DFT results

rhombohedral ZnAg<sub>3</sub>K<sub>3</sub>F<sub>8</sub> (space group R-3m) / r²SCAN shifted to the HSE06 gap / onset of direct absorption at 1 per μm 4.64 eV / calculated onset above band gap 0.72 eV / onset of direct absorption at 10 per μm 6.81 eV / direct absorption at 589 nm 0.00 per μm / efficiency of an ideal solar cell 0.5 μm thick by direct absorption 0.0 %
K4GeSiSe6 (space group P1) / r²SCAN+rVV10 shifted to the HSE06 gap / onset of direct absorption at 1 per μm 2.99 eV / calculated onset above band gap 0.22 eV / onset of direct absorption at 10 per μm 4.05 eV / direct absorption at 589 nm 0.00 per μm / efficiency of an ideal solar cell 0.5 μm thick by direct absorption 4.9 %
monoclinic Co<sub>4</sub>La<sub>2</sub>Sr<sub>2</sub>Ba<sub>4</sub>O<sub>15</sub> (space group Cc) / r²SCAN+U shifted to the HSE06 gap / onset of direct absorption at 1 per μm 3.15 eV / calculated onset above band gap 0.06 eV / onset of direct absorption at 10 per μm 3.88 eV / direct absorption at 589 nm 0.00 per μm / efficiency of an ideal solar cell 0.5 μm thick by direct absorption 2.9 %
CeAg2TeO6 (space group R-3) / r²SCAN shifted to the HSE06 gap / onset of direct absorption at 1 per μm 2.92 eV / calculated onset above band gap 0.26 eV / onset of direct absorption at 10 per μm 3.06 eV / direct absorption at 589 nm 0.00 per μm / efficiency of an ideal solar cell 0.5 μm thick by direct absorption 5.5 %
trigonal CeRb<sub>2</sub>Cl<sub>6</sub> (space group P-3m1) / r²SCAN+rVV10 shifted to the HSE06 gap / onset of direct absorption at 1 per μm 3.34 eV / calculated onset above band gap 0.21 eV / onset of direct absorption at 10 per μm 3.40 eV / direct absorption at 589 nm 0.00 per μm / efficiency of an ideal solar cell 0.5 μm thick by direct absorption 2.0 %
KTl4I5 (space group Immm) / r²SCAN+rVV10 shifted to the HSE06 gap / onset of direct absorption at 1 per μm 3.01 eV / calculated onset above band gap 0.08 eV / onset of direct absorption at 10 per μm 3.65 eV / direct absorption at 589 nm 0.00 per μm / efficiency of an ideal solar cell 0.5 μm thick by direct absorption 4.4 %
monoclinic PuSrLiO<sub>5</sub> (space group C2/c) / r²SCAN shifted to the HSE06 gap / onset of direct absorption at 1 per μm 3.37 eV / calculated onset above band gap 0.22 eV / onset of direct absorption at 10 per μm 3.56 eV / direct absorption at 589 nm 0.00 per μm / efficiency of an ideal solar cell 0.5 μm thick by direct absorption 1.9 %
tetragonal PaRb<sub>2</sub>I<sub>5</sub>F (space group I4mm) / r²SCAN+rVV10 shifted to the HSE06 gap / onset of direct absorption at 1 per μm 4.70 eV / calculated onset above band gap 1.60 eV / onset of direct absorption at 10 per μm 5.16 eV / direct absorption at 589 nm 0.00 per μm / efficiency of an ideal solar cell 0.5 μm thick by direct absorption 0.3 %
triclinic Zn(AsF<sub>6</sub>)<sub>2</sub> (zinc hexafluoroarsenate) (space group P-1) / r²SCAN+rVV10 shifted to the HSE06 gap / onset of direct absorption at 1 per μm 7.31 eV / calculated onset above band gap 0.27 eV / onset of direct absorption at 10 per μm 7.91 eV / direct absorption at 589 nm 0.00 per μm / efficiency of an ideal solar cell 0.5 μm thick by direct absorption 0.0 %
orthorhombic CH<sub>5</sub>N<sub>5</sub>O (space group Fdd2) / r²SCAN+rVV10 shifted to the HSE06 gap / onset of direct absorption at 1 per μm 5.16 eV / calculated onset above band gap 0.00 eV / onset of direct absorption at 10 per μm 5.24 eV / direct absorption at 589 nm 0.00 per μm / efficiency of an ideal solar cell 0.5 μm thick by direct absorption 0.0 %
Na2RhH5 (space group Pnma) / r²SCAN shifted to the HSE06 gap / onset of direct absorption at 1 per μm 4.14 eV / calculated onset above band gap 0.18 eV / onset of direct absorption at 10 per μm 4.23 eV / direct absorption at 589 nm 0.00 per μm / efficiency of an ideal solar cell 0.5 μm thick by direct absorption 0.0 %
Ca2ZnO3 (space group Cmc21) / r²SCAN shifted to the HSE06 gap / onset of direct absorption at 1 per μm 4.25 eV / calculated onset above band gap 0.18 eV / onset of direct absorption at 10 per μm 5.17 eV / direct absorption at 589 nm 0.00 per μm / efficiency of an ideal solar cell 0.5 μm thick by direct absorption 0.0 %
triclinic C<sub>10</sub>H<sub>20</sub>MoN<sub>2</sub>O<sub>2</sub> (space group P-1) / r²SCAN+rVV10 shifted to the HSE06 gap / onset of direct absorption at 1 per μm 3.08 eV / calculated onset above band gap 0.01 eV / onset of direct absorption at 10 per μm 3.08 eV / direct absorption at 589 nm 0.00 per μm / efficiency of an ideal solar cell 0.5 μm thick by direct absorption 1.8 %
monoclinic NbAc<sub>2</sub>LiO<sub>6</sub> (space group P2<sub>1</sub>/c) / r²SCAN shifted to the HSE06 gap / onset of direct absorption at 1 per μm 5.23 eV / calculated onset above band gap 0.17 eV / onset of direct absorption at 10 per μm 5.41 eV / direct absorption at 589 nm 0.00 per μm / efficiency of an ideal solar cell 0.5 μm thick by direct absorption 0.0 %
triclinic C<sub>12</sub>H<sub>12</sub>CdN<sub>12</sub> (space group P-1) / r²SCAN+rVV10 shifted to the HSE06 gap / onset of direct absorption at 1 per μm 5.78 eV / calculated onset above band gap 0.07 eV / onset of direct absorption at 10 per μm 6.46 eV / direct absorption at 589 nm 0.00 per μm / efficiency of an ideal solar cell 0.5 μm thick by direct absorption 0.0 %
α-indium iodate / r²SCAN shifted to the HSE06 gap / onset of direct absorption at 1 per μm 5.06 eV / calculated onset above band gap 0.03 eV / onset of direct absorption at 10 per μm 5.19 eV / direct absorption at 589 nm 0.00 per μm / efficiency of an ideal solar cell 0.5 μm thick by direct absorption 0.0 %